Computed values

Within HSE06 with r2SCAN's spin-orbit shift, the 2D heterostructure GeBi2Te4/MoSi2N4 is found to have a calculated lower sheet's gap of 2.40 eV.

Within r2SCAN+rVV10 with HSE06 band edges, Bi2In4S9(001) [P21/m] on CuGaSe2(110) [I-42d] is found to have a valence offset (film less substrate) of -1.15 eV and a conduction offset (film less substrate) of -0.206 eV.

UZnAs2 in #129 was studied in r²SCAN, where its density equals 9.25 g/cm³, its energy above competing phases equals 155 meV/atom, its cohesive energy equals 3.73 eV/atom and its states at Fermi level equals 0.50 per eV per atom.

an Al(100) [Fm-3m]/ThCl4(101) [I41/amd] Schottky contact was studied in r2SCAN+rVV10 with HSE06 band edges (remark: this method failed a lab check: a barrier's change between two metals on one substrate), where its electron barrier equals 1.11 eV and its hole barrier equals 3.96 eV.

a K3Bi(0001) [P63/mmc]/Cs2PtCl6(111) [Fm-3m] stack was studied in r2SCAN+rVV10, where its work of separation equals 0.580 J/m², its shortest distance across equals 2.85 Å and its interface dipole equals -2.50 eV.

Within HSE06 + SOC, the InP/HgxCd1−xS (x = 0.5) interface, pseudomorphic on InP(110) is found to have a hole barrier from the first layer into the second of 0.415 eV, a calculated first layer's gap of 1.38 eV and a calculated second layer's gap of 1.16 eV.

Within r²SCAN, tribarium diarsenate in #166 is found to have a bulk modulus of 78 GPa.

an Yb3Ge5/InP(110) Schottky junction was studied in r2SCAN with HSE06 band edges (remark: this method failed a lab check: a barrier's change between two contacts on one III–V crystal; this method failed a lab check: a barrier's change between two nitrides or other such compounds on Si or Ge), where its electron barrier equals 0.231 eV and its hole barrier equals 1.11 eV.

a WN(10-10) [P-6m2]/Co3O4(100) [Fd-3m] stack, coincidence cell 2 was studied in r2SCAN+rVV10, where its shortest distance across equals 1.79 Å and its interface dipole equals -0.286 eV.

BaZnO2(01-12) [P3121] on BaSnO3(100) [Pm-3m], coincidence cell 2 was studied in r2SCAN+rVV10 with HSE06 band edges, where its valence offset (film less substrate) equals 0.0754 eV and its conduction offset (film less substrate) equals 1.47 eV.

Within r2SCAN+rVV10 with HSE06 band edges, a NdGa2(0001) [P6/mmm]/ScAl3N4(010) [Cm] [wurtzite (11-20)] Schottky contact, coincidence cell 2 (remark: this method failed a lab check: a barrier's change between two metals on one substrate; 4f levels left out) is found to have an electron barrier of 2.02 eV and a hole barrier of 3.02 eV.

the Ge/ZnxCd1−xS (x = 0.5) interface, pseudomorphic on GaAs(110) was studied in HSE06 + SOC (remark: this method failed a lab check: barrier for electrons), where its electron barrier from the first layer into the second equals -0.202 eV.

a LaTe(100) [Fm-3m]/IrO2(110) [P42/mnm] stack was studied in r2SCAN+rVV10, where its work of separation equals 3.48 J/m², its shortest distance across equals 2.40 Å and its contact potential equals -3.03 eV.

Within r2SCAN+rVV10, R3c Ag3AsS3(11-20) on P63/mmc InSe(0001) is found to have a work of separation of 0.266 J/m², a shortest distance across of 2.72 Å and an interface dipole of 0.642 eV.

Within r2SCAN+rVV10 with HSE06 band edges, a TaNi3(100) [Pmmn]/BN(0001) [P63/mmc] Schottky contact, coincidence cell 2 (remark: this method failed a lab check: a barrier's change between two metals on one substrate) is found to have an electron barrier of 2.33 eV and a hole barrier of 3.19 eV.

Pnma SrCaGe(001) on Cmcm Ta3N5(001) was studied in r2SCAN+rVV10 with HSE06 band edges, where its valence offset (film less substrate) equals 1.99 eV and its conduction offset (film less substrate) equals 0.607 eV.